Computed values

When Zr on Al's site in ZrAl (Cmcm) is calculated with r2SCAN meta-GGA, the ΔV_rel, 96-site supercell is 7.9 Å³.
We ran HSE06 hybrid DFT on a vacancy–carbon defect pair (V_N–C_N) in AlN (most stable configuration of each charge state) (remark: not checked against measurements) and found that its charge-state +1 relaxation volume, Fermi level pinned to the valence band edge is 6.2 Å³, its Ω_rel for q = +1 with E_F at the conduction-band minimum is 13.2 Å³, its dE_f/dε_∥ ((001) biaxial strain, tension positive, charge state +1, E_F = E_VBM) is -95 meV/%, its minimum ∂E_form/∂ε over orientations, uniaxial tension along [100] with lateral relaxation, charge state +1, Fermi level at E_v is -38 meV/% and its maximum strain derivative of the defect formation energy over orientations, uniaxial tension along [100], charge state +1, Fermi level at the VBM is -25 meV/%.
We ran RPBE on the gold–vacancy pair (V_Ti–Au_Ti) in alpha-Ti (P6₃/mmc) (minimum-energy geometry along the jump path) (remark: a rival form or path lies close; the same calculation in PBEsol missed its lab check) and found that its trace of the relaxation volume tensor is -8.0 Å³.
When the aluminum self-interstitial (Alᵢ) in AlZr₃ (Pm3̄m) (non-split, open-site interstitial, lowest E_f of those found) is calculated with r2SCAN meta-GGA, the ΔV_rel, 108-site supercell is 25.1 Å³ and the Q_Bader(Al_i) is -1.58 e.
We ran HSE06 hybrid DFT on argon at an interstitial site (Arᵢ) in beta-Ga₂O₃ (C2/m) (minimum-energy geometry along the jump path) (remark: not checked against measurements) and found that its V_rel (q = 0) is 18.3 Å³.
We ran r2SCAN meta-GGA on a hydrogen–phosphorus defect pair (Hᵢ–P_Si) in zinc-blende SiGe (alloy with ordered site occupancies, energetically preferred defect structure taken separately for each charge) (remark: not checked against measurements) and found that its V_rel (q = 0) is 1.9 Å³, its strain derivative of the formation energy in charge state 0 under tensile biaxial strain in the (001) plane is -13 meV/%, its dE_f/dε for uniaxial stress ∥ [110] (ε > 0 in tension, q = 0, min. over orientations) is -15 meV/% and its maximum ∂E_form/∂ε over orientations, uniaxial tension along [110] with lateral relaxation, charge state 0 is 2 meV/%.
We ran DFT (PBEsol) on a gold substitutional (Au_Nb) in Nb (remark: this method missed its lab check) and found that its trace of the relaxation volume tensor is -1.7 Å³.
When Pd on Cu's site in theta-CuAl2 (I4/mcm) is calculated with DFT (PBEsol) (remark: not checked against measurements), the trace of the relaxation volume tensor is 4.6 Å³, the dE_f/dε for biaxial strain in the (001) plane, tension positive is -27 meV/% and the strain derivative of the defect formation energy under uniaxial tension along [100] is -9 meV/%.